Computed values

Task: estimate the r2SCAN result for Cs2Hg2I5Br (C2) (no spin).
Answer: density 4.09 g/cm^3 and cohesive energy 1.95 eV per atom

Q: What does PBE give for glaserite-type K3YV2O8?
A: The heat of formation is -2.6 eV per atom.

Q: What does r2SCAN give for Ti5WSi4 (#83)?
A: The modulus of elasticity in shear is 117.8 GPa and the Young's modulus E is 287 GPa.

Q: What does r2SCAN give for KAu3Te2 (C2/m)?
A: The mean atomic volume is 27 Å3/atom.